{"formula": "CaCu₂O₄", "sg": "#88", "case": "calcium vacancy (VCa), host decomposition products as atomic reservoirs", "xc": "r2SCAN with HSE06 band edges", "defect formation energy at the valence band maximum (q = +2) [eV]": 4.57, "defect formation energy at the valence band maximum (q = -2) [eV]": 8.22}
{"formula": "CaAlSiO₄F", "sg": "#15", "case": "phosphorus incorporated on the silicon sublattice (PSi), at the chemical potential limit most favorable to the defect", "xc": "r2SCAN with HSE06 band edges", "defect formation energy at the valence band maximum (q = +1) [eV]": -3.33, "defect formation energy at the valence band maximum (q = 0) [eV]": 2.70, "defect formation energy at the valence band maximum (q = -1) [eV]": 8.94}
{"formula": "AgZnInSe3", "sg": "Cm", "case": "Zn vacancy, in the growth that favours it most", "xc": "r2SCAN+rVV10 with HSE06 band edges", "remark": "further charges may be stable", "defect formation energy at the valence band maximum (q = -1) [eV]": 1.29, "defect formation energy at the valence band maximum (q = -2) [eV]": 1.81}
{"formula": "LiSr₂(CN₂)Br₃", "sg": "#227", "case": "thulium incorporated on the strontium sublattice (TmSr), at the chemical potential limit most favorable to the defect", "xc": "r2SCAN with HSE06 band edges", "remark": "further charges may be stable", "defect formation energy at the valence band maximum (q = +1) [eV]": -1.72}